First-principles data

## tetragonal MgScNO [P4/mmm], Sc-site Cd (Cd$_{\mathrm{Sc}}$), 1 in 8
MS-B86bl results
substitution energy: 6.47 eV

## tetragonal ScFe$_{4}$P$_{2}$ [P4$_{2}$/mnm], Fe-site Ru (Ru$_{\mathrm{Fe}}$), 1 in 16
DFT (PBEsol) results
substitution energy: 0.43 eV

## trigonal Pt$_{2}$Ga$_{2}$Al [P-3m1], Ga-site Sn (Sn$_{\mathrm{Ga}}$), 1 in 18
DFT (r2SCAN) results
substitution energy: 0.78 eV

## monoclinic Ag$_{4}$CdGe$_{2}$S$_{7}$ [Cc], Ge-site Ga (Ga$_{\mathrm{Ge}}$) (site 1 of 2), 1 in 4
DFT (PBEsol) results
substitution energy: -0.21 eV

## orthorhombic YSc$_{2}$InN$_{4}$ [Cmmm], In-site Cd (Cd$_{\mathrm{In}}$), 1 in 6
AM05 results
remark: doubtful: it includes the strain energy of another functional's geometry
substitution energy: 1.78 eV

## famatinite-type Cu$_{3}$SbSe$_{4}$, Cu-site Bi (Bi$_{\mathrm{Cu}}$) (site 2 of 2), 1 in 24
r²SCAN+D4+SOC results
remark: doubtful: it includes the strain energy of another functional's geometry
substitution energy: 1.50 eV

## stannite CZGeS, Cu-site Fe (Fe$_{\mathrm{Cu}}$), 1 in 10
r²SCAN+rVV10 results
substitution energy: 0.58 eV

## C15 TiCo$_{2}$ [Fd-3m], Ti-site Pb (Pb$_{\mathrm{Ti}}$), 1 in 8
SCAN+rVV10 results
substitution energy: 2.31 eV

## orthorhombic mercury(II) sulfide [Pmn2$_{1}$], Hg-site Cd (Cd$_{\mathrm{Hg}}$) (4-fold site), 1 in 12
PET-MAD-S 1.6+D3(BJ) (machine-learned potential) results
substitution energy: -1.05 eV

## Hf3Si [Pm-3n], Sc substituting for Hf, 1 in 24
MACE-MPA-0 (machine-learned potential) results
substitution energy: 0.18 eV

## trigonal K$_{3}$Ta$_{2}$PbO$_{9}$ [P-3m1], K-site Ba (Ba$_{\mathrm{K}}$) (site 1 of 2), 1 in 6
DFT (LDA) results
remark: doubtful: it includes the strain energy of another functional's geometry
substitution energy: -4.70 eV

## tetragonal Ag$_{2}$CuSbS$_{4}$ [I-42m], S-site As (As$_{\mathrm{S}}$), 1 in 16
PET-OMat-S (machine-learned potential) results
substitution energy: 0.93 eV

## BaIrCu [C2/m], Ca substituting for Ba, 1 in 12
PET-OMat-S (machine-learned potential) results
substitution energy: -0.13 eV

## tetragonal CrHfCN [P4/mmm], C-site P (P$_{\mathrm{C}}$), 1 in 8
DFT (r2SCAN) results
remark: doubtful: it includes the strain energy of another functional's geometry
substitution energy: 1.48 eV

## monoclinic CdIn$_{2}$S$_{2}$Se$_{2}$ [C2], S-site Cl (Cl$_{\mathrm{S}}$), 1 in 10
hybrid DFT (HSE06) results
substitution energy: 0.86 eV

## cubic V$_{6}$RhCo [Pm-3], Co-site Ni (Ni$_{\mathrm{Co}}$), 1 in 4
DFT (r2SCAN) results
substitution energy: -0.05 eV

## Hf3Zn3N [Fd-3m], Y substituting for Hf, 1 in 12
DFT (PBEsol) results
substitution energy: 0.37 eV

## trilayer nickelate La-438, Ni-site Zn (Zn$_{\mathrm{Ni}}$) (site 1 of 2), 1 in 6
DFT (PBEsol) results
remark: doubtful: the cells may be in different spin or electronic states, so their differences needn't come from the stated change
substitution energy: -0.52 eV

## tetragonal ordered Cs$_{0.5}$Rb$_{0.5}$NaSe [P4mm], Na-site Pb (Pb$_{\mathrm{Na}}$), 1 in 8
r²SCAN+rVV10 results
remark: doubtful: it includes the strain energy of another functional's geometry
substitution energy: 2.70 eV

## Cu2HgSiS4 [Pmn21], Hf substituting for Hg, 1 in 4
hybrid DFT (HSE06) results
substitution energy: -1.09 eV

## trigonal Ta$_{2}$NbWS$_{8}$ [P3m1], Ta-site Sb (Sb$_{\mathrm{Ta}}$) (site 2 of 2), 1 in 6
r²SCAN+rVV10 results
remark: doubtful: it includes the strain energy of another functional's geometry
substitution energy: 4.98 eV

## tetragonal ScZr$_{3}$Sn$_{2}$ [P-4m2], Sn-site Si (Si$_{\mathrm{Sn}}$), 1 in 8
r²SCAN+SOC results
substitution energy: -0.38 eV

## SnGe [R-3m], Al substituting for Sn (next to 4 Ge), 1 in 16
DFT (PBEsol) results
substitution energy: -0.06 eV

## Zn2SnSiP4 [I-4], Se substituting for P, 1 in 16
PET-MAD-S 1.6 (machine-learned potential) results
substitution energy: 0.02 eV

## trigonal ordered Ga$_{0.5}$Al$_{1.5}$NP [P3m1], Ga-site B (B$_{\mathrm{Ga}}$), 1 in 4
BEEF-vdW results
remark: doubtful: it includes the strain energy of another functional's geometry
substitution energy: -0.56 eV

## CaRuZn [C2/m], Sr substituting for Ca, 1 in 12
PET-OMat-S (machine-learned potential) results
substitution energy: 0.62 eV

## monoclinic Hf$_{2}$Ni$_{3}$Cu$_{4}$ [C2/m], Hf-site Mn (Mn$_{\mathrm{Hf}}$), 1 in 8
DFT (PBEsol) results
substitution energy: 1.98 eV

## tetragonal MgAg$_{2}$SnSe$_{4}$ [I-42m], Ag-site Mn (Mn$_{\mathrm{Ag}}$), 1 in 10
r²SCAN+rVV10 results
substitution energy: -0.73 eV

## scheelite-type LiBiF$_{4}$, F-site O (O$_{\mathrm{F}}$), 1 in 16
DFT (PBEsol) results
substitution energy: 3.64 eV

## Bi2Te3-type indium sesquitelluride, In-site Ca (Ca$_{\mathrm{In}}$), 1 in 14
DFT (LDA) results
remark: doubtful: it includes the strain energy of another functional's geometry
substitution energy: -1.49 eV

## AgInSe2 [R-3m], Ru substituting for Ag, 1 in 13
MACE-MPA-0 (machine-learned potential) results
substitution energy: 0.66 eV

## tetragonal AgAlSiSe$_{4}$ [I-4], Ag-site Mn (Mn$_{\mathrm{Ag}}$), 1 in 5
hybrid DFT (HSE06) results
remark: doubtful: it includes the strain energy of another functional's geometry
substitution energy: 0.50 eV